Simulation summary

When In2YGeTe4 in P2/m is calculated with r2SCAN+rVV10, the number of electrons in occupied 4p states per Ge atom is 2.1, the number of electrons in occupied 5s states per Te atom is 1.7, the centroid of the occupied Te 5s PDOS (EF = 0) is -11.33 eV, the number of electrons in occupied 5p states per Te atom is 4.4 and the centroid of the occupied Te 5p PDOS (EF = 0) is -2.81 eV.